## substrate-free HfO2 film 5 cation layers thick, cut parallel to the (101) plane of the tetragonal P42/nmc crystal, 4 oxygen per 45 Å² of each face exchanged for 2 fluorine apiece, indices for lattice parameters 3.6, 3.6 and 5.2 Å
r²SCAN on r²SCAN+rVV10 geometries results
remark: not checked against measurements; it may have no barrier to the lower form; only metastable
size of the vacuum-level shift from one face to the other: 0.02 eV